3C-SiC:V (F-43m, [V] = 1.5×10²¹ cm⁻³, 3.12% of C sites), periodic doping, neutral charge state, lattice vectors held at pristine r2SCAN values, 3m symmetry at the dopant, SOC off / r2SCAN (remark: not checked against measurements; its carriers are neither clearly free nor bound; the valence band edge is ill-defined) / computed mean energy of the lowest majority-spin V d level in the gap (above the valence band edge): 0.36 eV / computed bottom of the lowest majority-spin V d level in the gap (above the valence band edge): 0.18 eV / computed top of the lowest majority-spin V d level in the gap (above the valence band edge): 0.51 eV / filling of the lowest majority-spin V d level in the gap: 100 % / share on V of the lowest majority-spin V d level in the gap: 46 %